Ba2H3I (No. 164); HSE06 hybrid DFT; computed VBM–CBM gap 3.15 eV